AlMe3 adsorbed on amorphous Al2O3 with 7.2 OH per nm², non-dissociative adsorption, θ = 0.90 nm⁻² | RPBE-D3//r²SCAN+rVV10 (remark: not checked against measurements; one small patch, and a learned potential made the glass; counts from the monomer, though the vapour can be largely dimers; the surface is metastable, as it has a lower form; at best metastable, as a reacted form is lower in r2SCAN+rVV10; a bond of the surface opens) | adsorption energy (negative if bound): -1.59 eV
BMe3 adsorbed on Si(100)-(2×1), with one OH and one H on each dimer, and every OH on the same side of the row, non-dissociative adsorption, θ = 0.85 nm⁻² | r²SCAN+rVV10 (remark: not checked against measurements) | adsorption energy (negative if bound): -0.51 eV
AlMe3 adsorbed on bare amorphous HfO2, coverage 0.84 per nm², intact | rev-vdW-DF2//r²SCAN+rVV10 (remark: not checked against measurements; one small patch, and a learned potential made the glass; counts from the monomer, though the vapour can be largely dimers) | adsorption energy (negative if bound): -2.03 eV
HexSH adsorbed on α-cristobalite SiO2(101) with 4.9 single silanols per nm², coverage 0.61 per nm², intact | HSE06-D3//r²SCAN+rVV10 (remark: the same calculation in r2SCAN+rVV10 missed its lab check) | adsorption energy (negative if bound): -0.90 eV
MoOBr2 on C-precovered Mo(110) (8.9 C/nm²), lateral cell area: 1.12 nm² | r²SCAN+rVV10//rev-vdW-DF2 (remark: the same calculation in rev-vdW-DF2 missed its lab check on clean surfaces; the surface itself rearranges; the layer rearranges into a higher form than its reference, and a lower one may exist; an adsorbed state may be short-lived; the layer has a lower arrangement that the search missed; may include a further rebuilding of the surface) | adsorption energy (negative if bound): -6.09 eV
SiMe3F adsorbed on bare TiN(100), non-dissociative adsorption, θ = 0.86 nm⁻² | r²SCAN+rVV10 (remark: this method missed its lab check) | adsorption energy (negative if bound): -0.78 eV